crystal & symmetry & system & method & remark & result \\
\hline
maldonite (Au$_{2}$Bi) & - & hole-type charge carriers & r2SCAN+SOC & The undoped crystal's own electrons and holes change the coefficient by 10 μV/K or more up to 10²¹ per cm³ at 300 K, up to 10²¹ at 600 K and up to 10²¹ at 900 K, and the second set's often at heavier doping and lower temperature too. Those values, of which some even have their sign reversed, hang on the overlap, and on giving electrons and holes the same relaxation time. r2SCAN can close a real gap & Seebeck coefficient α for a doping density of 1e+18/cm³ at 600 K -1 μV K⁻¹; Seebeck coefficient α for a doping density of 1e+19/cm³ at 600 K -1 μV K⁻¹; Seebeck coefficient α for a doping density of 1e+20/cm³ at 600 K -1 μV K⁻¹; Seebeck coefficient α for a doping density of 1e+21/cm³ at 600 K 0 μV K⁻¹ \\
IrSbS & Pca21 & holes & HSE06+SOC & - & Seebeck coefficient α for a doping density of 1e+18/cm³ at 600 K 718 μV K⁻¹; Seebeck coefficient α for a doping density of 1e+19/cm³ at 600 K 520 μV K⁻¹; Seebeck coefficient α for a doping density of 1e+20/cm³ at 600 K 324 μV K⁻¹; Seebeck coefficient α for a doping density of 1e+21/cm³ at 600 K 141 μV K⁻¹ \\
hexagonal BaI$_{2}$ & - & conduction-band electrons & r2SCAN+SOC & - & Seebeck coefficient α for a doping density of 1e+18/cm³ at 600 K -505 μV K⁻¹; Seebeck coefficient α for a doping density of 1e+19/cm³ at 600 K -309 μV K⁻¹; Seebeck coefficient α for a doping density of 1e+20/cm³ at 600 K -132 μV K⁻¹ \\
Ca$_{2}$OP$_{2}$Sr$_{2}$ & I4/mmm, No. 139 & hole-type charge carriers & HSE06+SOC & - & Seebeck coefficient α for a doping density of 1e+18/cm³ at 600 K 659 μV K⁻¹; Seebeck coefficient α for a doping density of 1e+19/cm³ at 600 K 461 μV K⁻¹; Seebeck coefficient α for a doping density of 1e+20/cm³ at 600 K 268 μV K⁻¹; Seebeck coefficient α for a doping density of 1e+21/cm³ at 600 K 96 μV K⁻¹ \\
SrSi6N8 & Imm2 & electrons & r2SCAN+SOC & - & Seebeck coefficient α for a doping density of 1e+18/cm³ at 600 K -644 μV K⁻¹; Seebeck coefficient α for a doping density of 1e+19/cm³ at 600 K -446 μV K⁻¹; Seebeck coefficient α for a doping density of 1e+20/cm³ at 600 K -250 μV K⁻¹; Seebeck coefficient α for a doping density of 1e+21/cm³ at 600 K -80 μV K⁻¹ \\
ordered Ga$_{0.875}$Al$_{0.125}$As & F$\bar{4}$3m, No. 216 & conduction-band electrons & r2SCAN+SOC & - & Seebeck coefficient α for a doping density of 1e+18/cm³ at 600 K -258 μV K⁻¹; Seebeck coefficient α for a doping density of 1e+19/cm³ at 600 K -135 μV K⁻¹; Seebeck coefficient α for a doping density of 1e+20/cm³ at 600 K -120 μV K⁻¹ \\
ordered In$_{2}$Se$_{0.5}$S$_{2.5}$ & Pmmn, No. 59 & hole-type charge carriers & r2SCAN+SOC & The undoped crystal's own electrons and holes change the coefficient by 10 μV/K or more up to 10¹⁹ per cm³ at 900 K, and the second set's often at heavier doping and lower temperature too. Those values hang on the gap, and on giving electrons and holes the same relaxation time. r2SCAN usually makes a gap too narrow. HSE06 gives these bands a gap of 1.27 eV & Seebeck coefficient α for a doping density of 1e+18/cm³ at 600 K 678 μV K⁻¹; Seebeck coefficient α for a doping density of 1e+19/cm³ at 600 K 482 μV K⁻¹; Seebeck coefficient α for a doping density of 1e+20/cm³ at 600 K 289 μV K⁻¹; Seebeck coefficient α for a doping density of 1e+21/cm³ at 600 K 124 μV K⁻¹ \\
Ag$_{2}$BaGeS$_{2}$Se$_{2}$ & C2, No. 5 & conduction-band electrons & r2SCAN+SOC & The undoped crystal's own electrons and holes change the coefficient by 10 μV/K or more up to 10¹⁸ per cm³ at 900 K, and the second set's often at heavier doping and lower temperature too. Those values hang on the gap, and on giving electrons and holes the same relaxation time. r2SCAN usually makes a gap too narrow. HSE06 gives these bands a gap of 1.29 eV & Seebeck coefficient α for a doping density of 1e+18/cm³ at 600 K -520 μV K⁻¹; Seebeck coefficient α for a doping density of 1e+19/cm³ at 600 K -324 μV K⁻¹; Seebeck coefficient α for a doping density of 1e+20/cm³ at 600 K -146 μV K⁻¹; Seebeck coefficient α for a doping density of 1e+21/cm³ at 600 K -59 μV K⁻¹ \\
N$_{6}$Zn & P2$_{1}$/c, No. 14 & conduction-band electrons & r2SCAN+SOC & The electrons are so heavy that they may hop rather than move in bands, which the calculation assumes & Seebeck coefficient α for a doping density of 1e+18/cm³ at 600 K -759 μV K⁻¹; Seebeck coefficient α for a doping density of 1e+19/cm³ at 600 K -560 μV K⁻¹; Seebeck coefficient α for a doping density of 1e+20/cm³ at 600 K -361 μV K⁻¹; Seebeck coefficient α for a doping density of 1e+21/cm³ at 600 K -158 μV K⁻¹ \\
BiIn$_{3}$S$_{4}$ & Cc, No. 9 & hole-type charge carriers & HSE06+SOC & - & Seebeck coefficient α for a doping density of 1e+18/cm³ at 600 K 663 μV K⁻¹; Seebeck coefficient α for a doping density of 1e+19/cm³ at 600 K 465 μV K⁻¹; Seebeck coefficient α for a doping density of 1e+20/cm³ at 600 K 273 μV K⁻¹; Seebeck coefficient α for a doping density of 1e+21/cm³ at 600 K 95 μV K⁻¹ \\
B$_{2}$MgO$_{6}$Pt & R$\bar{3}$, No. 148 & hole-type charge carriers & r2SCAN+SOC & - & Seebeck coefficient α for a doping density of 1e+18/cm³ at 600 K 817 μV K⁻¹; Seebeck coefficient α for a doping density of 1e+19/cm³ at 600 K 619 μV K⁻¹; Seebeck coefficient α for a doping density of 1e+20/cm³ at 600 K 421 μV K⁻¹; Seebeck coefficient α for a doping density of 1e+21/cm³ at 600 K 223 μV K⁻¹ \\
Ba$_{2}$LaO$_{8}$TaZn$_{2}$ & P4/mmm, No. 123 & hole-type charge carriers & r2SCAN+SOC & The undoped crystal's own electrons and holes change the coefficient by 10 μV/K or more up to 10¹⁸ per cm³ at 300 K, up to 10¹⁹ at 600 K and up to 10²⁰ at 900 K, and the second set's often at heavier doping and lower temperature too. Those values, of which some even have their sign reversed, hang on the gap, and on giving electrons and holes the same relaxation time. r2SCAN usually makes a gap too narrow. HSE06 gives these bands a gap of 1.27 eV & Seebeck coefficient α for a doping density of 1e+18/cm³ at 600 K -46 μV K⁻¹; Seebeck coefficient α for a doping density of 1e+19/cm³ at 600 K 133 μV K⁻¹; Seebeck coefficient α for a doping density of 1e+20/cm³ at 600 K 218 μV K⁻¹; Seebeck coefficient α for a doping density of 1e+21/cm³ at 600 K 59 μV K⁻¹ \\
ReTe$_{2}$ & P$\bar{1}$, No. 2 & hole-type charge carriers & r2SCAN+SOC & The undoped crystal's own electrons and holes change the coefficient by 10 μV/K or more up to 10¹⁹ per cm³ at 600 K and up to 10²⁰ at 900 K, and the second set's often at heavier doping and lower temperature too. Those values hang on the gap, and on giving electrons and holes the same relaxation time. r2SCAN usually makes a gap too narrow. HSE06 gives these bands a gap of 0.81 eV & Seebeck coefficient α for a doping density of 1e+18/cm³ at 600 K 266 μV K⁻¹; Seebeck coefficient α for a doping density of 1e+19/cm³ at 600 K 417 μV K⁻¹; Seebeck coefficient α for a doping density of 1e+20/cm³ at 600 K 242 μV K⁻¹; Seebeck coefficient α for a doping density of 1e+21/cm³ at 600 K 69 μV K⁻¹ \\
MgSe & R3m, No. 160 & hole-type charge carriers & HSE06+SOC & - & Seebeck coefficient α for a doping density of 1e+18/cm³ at 600 K 675 μV K⁻¹; Seebeck coefficient α for a doping density of 1e+19/cm³ at 600 K 477 μV K⁻¹; Seebeck coefficient α for a doping density of 1e+20/cm³ at 600 K 282 μV K⁻¹; Seebeck coefficient α for a doping density of 1e+21/cm³ at 600 K 111 μV K⁻¹ \\
Ba$_{3}$CaO$_{6}$Sn$_{2}$ & P$\bar{3}$m1, No. 164 & conduction-band electrons & r2SCAN+SOC & - & Seebeck coefficient α for a doping density of 1e+18/cm³ at 600 K -637 μV K⁻¹; Seebeck coefficient α for a doping density of 1e+19/cm³ at 600 K -440 μV K⁻¹; Seebeck coefficient α for a doping density of 1e+20/cm³ at 600 K -255 μV K⁻¹; Seebeck coefficient α for a doping density of 1e+21/cm³ at 600 K -122 μV K⁻¹ \\
LiGaMo2O8 & P-1 & holes & HSE06+SOC & The holes are so heavy that they may hop rather than move in bands, which the calculation assumes & Seebeck coefficient α for a doping density of 1e+18/cm³ at 600 K 831 μV K⁻¹; Seebeck coefficient α for a doping density of 1e+19/cm³ at 600 K 633 μV K⁻¹; Seebeck coefficient α for a doping density of 1e+20/cm³ at 600 K 435 μV K⁻¹; Seebeck coefficient α for a doping density of 1e+21/cm³ at 600 K 240 μV K⁻¹ \\
HfMg$_{3}$N$_{6}$Ti$_{2}$ & C2/m, No. 12 & conduction-band electrons & HSE06+SOC & - & Seebeck coefficient α for a doping density of 1e+18/cm³ at 600 K -602 μV K⁻¹; Seebeck coefficient α for a doping density of 1e+19/cm³ at 600 K -404 μV K⁻¹; Seebeck coefficient α for a doping density of 1e+20/cm³ at 600 K -215 μV K⁻¹; Seebeck coefficient α for a doping density of 1e+21/cm³ at 600 K -71 μV K⁻¹ \\
MgN$_{4}$Ta$_{2}$ & Cmcm, No. 63 & conduction-band electrons & r2SCAN+SOC & The undoped crystal's own electrons and holes change the coefficient by 10 μV/K or more up to 10¹⁸ per cm³ at 900 K, and the second set's often at heavier doping and lower temperature too. Those values hang on the gap, and on giving electrons and holes the same relaxation time. r2SCAN usually makes a gap too narrow. HSE06 gives these bands a gap of 1.29 eV & Seebeck coefficient α for a doping density of 1e+18/cm³ at 600 K -573 μV K⁻¹; Seebeck coefficient α for a doping density of 1e+19/cm³ at 600 K -377 μV K⁻¹; Seebeck coefficient α for a doping density of 1e+20/cm³ at 600 K -189 μV K⁻¹; Seebeck coefficient α for a doping density of 1e+21/cm³ at 600 K -64 μV K⁻¹ \\
CuScZrSe4 & Imma & holes & r2SCAN+SOC & The undoped crystal's own electrons and holes change the coefficient by 10 μV/K or more up to 10¹⁹ per cm³ at 300 K, up to 10²⁰ at 600 K and up to 10²⁰ at 900 K, and the second set's often at heavier doping and lower temperature too. Those values, of which some even have their sign reversed, hang on the overlap, and on giving electrons and holes the same relaxation time. r2SCAN can close a real gap. HSE06 gives these bands a gap of 0.31 eV & Seebeck coefficient α for a doping density of 1e+18/cm³ at 600 K 1 μV K⁻¹; Seebeck coefficient α for a doping density of 1e+19/cm³ at 600 K 21 μV K⁻¹; Seebeck coefficient α for a doping density of 1e+20/cm³ at 600 K 134 μV K⁻¹; Seebeck coefficient α for a doping density of 1e+21/cm³ at 600 K 79 μV K⁻¹ \\
1T-ZrS2 & P-3m1 & electrons & HSE06+SOC & - & Seebeck coefficient α for a doping density of 1e+18/cm³ at 600 K -704 μV K⁻¹; Seebeck coefficient α for a doping density of 1e+19/cm³ at 600 K -506 μV K⁻¹; Seebeck coefficient α for a doping density of 1e+20/cm³ at 600 K -311 μV K⁻¹; Seebeck coefficient α for a doping density of 1e+21/cm³ at 600 K -140 μV K⁻¹ \\
BaH$_{2}$O$_{10}$V$_{2}$Zn$_{3}$ & R$\bar{3}$m, No. 166 & hole-type charge carriers & r2SCAN+SOC & - & Seebeck coefficient α for a doping density of 1e+18/cm³ at 600 K 769 μV K⁻¹; Seebeck coefficient α for a doping density of 1e+19/cm³ at 600 K 571 μV K⁻¹; Seebeck coefficient α for a doping density of 1e+20/cm³ at 600 K 373 μV K⁻¹; Seebeck coefficient α for a doping density of 1e+21/cm³ at 600 K 178 μV K⁻¹ \\
SrZr4(PO4)6 & R-3 & holes & r2SCAN+SOC & The holes are so heavy that they may hop rather than move in bands, which the calculation assumes & Seebeck coefficient α for a doping density of 1e+18/cm³ at 600 K 822 μV K⁻¹; Seebeck coefficient α for a doping density of 1e+19/cm³ at 600 K 624 μV K⁻¹; Seebeck coefficient α for a doping density of 1e+20/cm³ at 600 K 425 μV K⁻¹; Seebeck coefficient α for a doping density of 1e+21/cm³ at 600 K 225 μV K⁻¹ \\
CdCs$_{2}$O$_{6}$Se$_{2}$ & R$\bar{3}$m, No. 166 & conduction-band electrons & r2SCAN+SOC & - & Seebeck coefficient α for a doping density of 1e+18/cm³ at 600 K -562 μV K⁻¹; Seebeck coefficient α for a doping density of 1e+19/cm³ at 600 K -365 μV K⁻¹; Seebeck coefficient α for a doping density of 1e+20/cm³ at 600 K -179 μV K⁻¹; Seebeck coefficient α for a doping density of 1e+21/cm³ at 600 K -39 μV K⁻¹ \\
cubic AsGa & - & conduction-band electrons & HSE06+SOC & - & Seebeck coefficient α for a doping density of 1e+18/cm³ at 600 K -252 μV K⁻¹; Seebeck coefficient α for a doping density of 1e+19/cm³ at 600 K -128 μV K⁻¹; Seebeck coefficient α for a doping density of 1e+20/cm³ at 600 K -130 μV K⁻¹ \\
PSr & P$\bar{6}$2m, No. 189 & hole-type charge carriers & HSE06+SOC & - & Seebeck coefficient α for a doping density of 1e+18/cm³ at 600 K 580 μV K⁻¹; Seebeck coefficient α for a doping density of 1e+19/cm³ at 600 K 384 μV K⁻¹; Seebeck coefficient α for a doping density of 1e+20/cm³ at 600 K 199 μV K⁻¹; Seebeck coefficient α for a doping density of 1e+21/cm³ at 600 K 63 μV K⁻¹ \\
Bi$_{3}$InSe$_{6}$ & R3m, No. 160 & conduction-band electrons & HSE06+SOC & - & Seebeck coefficient α for a doping density of 1e+18/cm³ at 600 K -263 μV K⁻¹; Seebeck coefficient α for a doping density of 1e+19/cm³ at 600 K -194 μV K⁻¹; Seebeck coefficient α for a doping density of 1e+20/cm³ at 600 K -52 μV K⁻¹ \\
InLaO$_{6}$Te & P312, No. 149 & conduction-band electrons & r2SCAN+SOC & - & Seebeck coefficient α for a doping density of 1e+18/cm³ at 600 K -500 μV K⁻¹; Seebeck coefficient α for a doping density of 1e+19/cm³ at 600 K -304 μV K⁻¹; Seebeck coefficient α for a doping density of 1e+20/cm³ at 600 K -130 μV K⁻¹ \\
Bi3O3(AsO4) & R3m & holes & HSE06+SOC & - & Seebeck coefficient α for a doping density of 1e+18/cm³ at 600 K 774 μV K⁻¹; Seebeck coefficient α for a doping density of 1e+19/cm³ at 600 K 575 μV K⁻¹; Seebeck coefficient α for a doping density of 1e+20/cm³ at 600 K 377 μV K⁻¹; Seebeck coefficient α for a doping density of 1e+21/cm³ at 600 K 181 μV K⁻¹ \\
ordered Mg$_{0.8}$Cd$_{0.2}$Se & P3m1, No. 156 & hole-type charge carriers & r2SCAN+SOC & - & Seebeck coefficient α for a doping density of 1e+18/cm³ at 600 K 502 μV K⁻¹; Seebeck coefficient α for a doping density of 1e+19/cm³ at 600 K 309 μV K⁻¹; Seebeck coefficient α for a doping density of 1e+20/cm³ at 600 K 156 μV K⁻¹; Seebeck coefficient α for a doping density of 1e+21/cm³ at 600 K 53 μV K⁻¹ \\
BaGe & Cmcm, No. 63 & conduction-band electrons & r2SCAN+SOC & The undoped crystal's own electrons and holes change the coefficient by 10 μV/K or more up to 10²¹ per cm³ at 300 K, up to 10²¹ at 600 K and up to 10²¹ at 900 K, and the second set's often at heavier doping and lower temperature too. Those values hang on the overlap, and on giving electrons and holes the same relaxation time. r2SCAN can close a real gap. HSE06 gives these bands no gap & Seebeck coefficient α for a doping density of 1e+18/cm³ at 600 K -14 μV K⁻¹; Seebeck coefficient α for a doping density of 1e+19/cm³ at 600 K -14 μV K⁻¹; Seebeck coefficient α for a doping density of 1e+20/cm³ at 600 K -17 μV K⁻¹; Seebeck coefficient α for a doping density of 1e+21/cm³ at 600 K -37 μV K⁻¹ \\
Ge$_{2}$La$_{6}$S$_{14}$Zn & P3, No. 143 & hole-type charge carriers & r2SCAN+SOC & - & Seebeck coefficient α for a doping density of 1e+18/cm³ at 600 K 688 μV K⁻¹; Seebeck coefficient α for a doping density of 1e+19/cm³ at 600 K 490 μV K⁻¹; Seebeck coefficient α for a doping density of 1e+20/cm³ at 600 K 299 μV K⁻¹; Seebeck coefficient α for a doping density of 1e+21/cm³ at 600 K 142 μV K⁻¹ \\
Bi$_{2}$CaO$_{6}$Zr & R3, No. 146 & conduction-band electrons & HSE06+SOC & - & Seebeck coefficient α for a doping density of 1e+18/cm³ at 600 K -658 μV K⁻¹; Seebeck coefficient α for a doping density of 1e+19/cm³ at 600 K -460 μV K⁻¹; Seebeck coefficient α for a doping density of 1e+20/cm³ at 600 K -265 μV K⁻¹; Seebeck coefficient α for a doping density of 1e+21/cm³ at 600 K -94 μV K⁻¹ \\